Calculated properties

With HSE06, we obtain for near-interface V_O in a HfO2/SiO2/Si(001) heterostructure (2.3 Å deep in a-SiO2 beyond interface no. 3 (second interface of SiO2 with HfO2), site bound to 2 Si) (remark: one site in one model) a net spin polarization N↑ − N↓ in charge state +1 of 1 Bohr magnetons, a d_min(Si–Si) across the vacancy, q = +1 of 5.13 Å and a max. Hirshfeld spin per atom (Si, q = +1) of 0.69 Bohr magnetons. Calculations on Si self-diffusion along the Σ3 (112)[1-10] symmetric tilt grain boundary in diamond-cubic Si (q = 0) with HSE06 (remark: not checked against measurements) yield a vacancy formation energy of Si of 3.41 eV and a silicon self-interstitial formation energy of 2.53 eV. Calculations on the Cu_i–Mg_Hf center in m-HfO2 (charge 0, spin 1/2, about C1 symmetry, nucleus: O with 1 Cu at 1.95 Å and 3 Hf at 2.14 to 2.22 Å, 1.95 Å from the atom with the most spin) with r2SCAN on HSE06 geometries (remark: in a test radical the isotropic part was over 25% off the all-electron value) yield a ¹⁷O isotropic hyperfine coupling constant of -44.1 MHz and a uniaxial hyperfine constant b of the oxygen-17 nucleus (A∥ = a + 2b) of -16.8 MHz. With PBEsol, we obtain for a 2-atom Re nanocluster on a single-layer 1T-HfS2 nanosheet (most stable structure located, not reacted with the substrate) (remark: the same calculation in r2SCAN+rVV10 missed its lab check; rests on an intact structure that is metastable against reacting with the surface; a cluster reacted with the surface in this method; its magnetic state differs between methods; the flat form isn't level) an energy per atom to break the cluster up completely into isolated adatoms on the surface of -0.56 eV, a binding energy of one atom to the rest of the adsorbed cluster, relative to an isolated adatom (positive if bound) of -1.11 eV, an E/atom above the bulk metal of 4.18 eV and an average energy per atom needed to remove all atoms of the cluster from the surface to vacuum as free atoms of 4.61 eV. Calculations on an In atom (bonded to 5 O at 2.09 to 2.19 Å) in a-InGaZnO (In:Ga:Zn = 2:1:3) (pristine structure from quench run 7) with HSE06 on r2SCAN geometries (remark: such values missed their lab check, which had only other elements; a learned potential made the glass) yield a ¹¹⁵In nuclear quadrupole coupling constant (C_Q) of 156 MHz. With r2SCAN+rVV10, we obtain for the band of the Al-Cl stretch of Cl bonded to Al and Mo (mixed with the motion of the slab's own bonds; the lower in wavenumber of 2 such; 2 modes per cell) at the reacting site after the step MoCl4* → MoCl3* + Cl* (earlier: MoCl5 dissociates at its bond to Cl) on clean Al(111) surface (1.1 nm² surface cell) (remark: the product may have lower forms) an average interatomic distance in the bonds that stretch of 2.255 Å, an interatomic force constant along the bond axis, from the Cartesian Hessian of 6.5 eV/Å² and a weight of the assigned motion in the band of 40 %. Calculations on interstitial F next to interstitial O in zinc-blende SiGe (F-43m) (an ordered alloy, charge 0, spin 1/2, about Cs symmetry, nucleus: Ge with 4 Si at 2.40 Å, 3.83 Å from the atom with the most spin) with DD-PBE0 on HSE06 geometries (remark: this charge is never the stable one; sensitive to the k-mesh; the isotropic part lacks core polarization) yield an a_iso(⁷³Ge) of -11.5 MHz and a uniaxial part (A∥ − A_iso)/2 of the Ge-73 hyperfine tensor of -2.56 MHz. With r2SCAN, we obtain for one impact of a neutral 5 eV H atom on amorphous Al2O3 bearing F, in a rearranged configuration (incident along the surface normal, on a trajectory passing 1.32 Å from the F atom 0.7 Å above the top and 1.45 Å from the Al atom 0.5 Å below the top, substrate at 0 K, at the moment of maximum force on the projectile) (remark: not checked against measurements; one trajectory, not a mean; a learned potential made the glass) a potential energy V (zero for the slab at rest with the projectile far away) of 2.60 eV. With ωB97M-V//r2SCAN+rVV10, we obtain for the reaction Ga(Me2amd)* + 2 F* → Ga vacancy + GaF2(Me2amd)(g) (Me2amd = N,N'-dimethylacetamidinate) at a top Ga atom (originally bonded to 6 F) on GaF3(01-12) at its sixfold site (2.01 nm² cell) (remark: not checked against measurements) a desorption energy (E_des) of the etch product of 5.28 eV. Calculations on the gas-phase dissociative ionization e⁻ + Pt(OH)(hfac) → Pt(OH) + hfac⁺ (rearranged) + 2 e⁻ (hfac: hexafluoroacetylacetonato) with r2SCAN-D4//ωB97X-D3(BJ) (remark: not checked against measurements) yield a thermodynamic threshold energy at 0 K of 13.78 eV. Calculations on a Ga atom (bonded to 4 O at 1.83 to 1.96 Å) in amorphous Ga2O3 (a-Ga2O3) (pristine structure from quench run 5) with HSE06 on r2SCAN geometries (remark: such values missed their lab check; a learned potential made the glass) yield a ⁷¹Ga QCC (C_Q) of 23.3 MHz. Calculations on a struck Ga lattice atom in ordered In0.5Ga0.5As (ZB with CuAu ordering, 4 As nearest neighbours, 144-atom cell, 0 K, PKA direction ~3° off [111], 5° off the nearest-neighbour bond, straight-line miss distance 0.2 Å at the As atom 2.5 Å ahead, single run at 13.1 eV) with r2SCAN molecular dynamics yield an E_pot(t = 654.39 fs) − E_pot(perfect crystal) of 7.80 eV and an E_pot(t = 976.89 fs) − E_pot(perfect crystal) of 5.88 eV. With RPBE, we obtain for a Si dangling bond (backed by three Si, a centre of the Pb family) near the interface of SiO2 on Si0.75Ge0.25(110) strained to Si (0.7 Å into the Si0.75Ge0.25 from interface 2, total charge 0, reaction: Si• + H2O → Si-OH + H) (remark: one path at one site in one model; the bonds that change differ from those named; the released atom ends up bonded, not free; not checked against measurements) an energy of the transition state with respect to the neutral dangling bond plus free H2O of 1.67 eV. With r2SCAN, we obtain for Co_Rh at the RhAl(110)/α-quartz SiO2(0001) coincidence interface with O-terminated SiO2 (Rh-site substitutional solute 1.4 Å off the interface plane, 1 solute per 1.25 nm², 10:6 surface-cell ratio, 0° in-plane rotation, SiO2 under 0.9% and -1.1% strain) (remark: not checked against measurements; an idealized interface, with no sites tried inside the SiO2; the partner has distorted) a segregation energy from substitutional solution in the RhAl bulk (negative when the solute is bound) of -0.04 eV. With PBEsol ΔSCF on r2SCAN+rVV10 geometries, we obtain for an F atom (in ClF, which has no bond to the surface; bonded to Cl) of reacted ClF3 (split into ClF2 (with no bond to the surface) and F (on H)) on AlN(0001) with 75% NH2 and 25% NH3 on the top-layer Al sites (θ = 1.00 nm⁻²) (remark: not checked against measurements; the slab has an unscreened polarization field; other products may be lower; less sure, as electrons probably drifted into a level that the hole pulls down) a F 1s BE shift from the 3-atom average of F bonded to Cl in gas-phase ClF3 of -5.03 eV. Calculations on interstitial carbon close to the interface of Al2O3 with the (0001) face of 4H-SiC (2.8 Å into the amorphous Al2O3 from interface 1, the Si face, (0001), of 4H-SiC against Al2O3, bonded to 1 Al + 2 O at charge +2, bonded to 2 Al + 1 H + 1 O at charge -2, Fermi level at the VBM of 4H-SiC, against graphite) with HSE06 (remark: one site in one model; its rebonding leaves an atom further out short of a bond; the defect moves or rebonds away from this site; not checked against measurements) yield a formation energy of the 0 charge state of 3.97 eV, a formation energy of the -1 charge state of 5.84 eV and a formation energy of the -2 charge state of 8.50 eV.